Simulation summary

Crystal  Symmetry  Case  Theory  Electron affinity χ [eV]
Ca3SnSe4  P4/mmm  (110) surface, 8.8 Å film  HSE03  2.9
tolbachite (CuCl2)  -  two-dimensional (2D) nanosheet, layer count 3  DFT (LDA)  6.6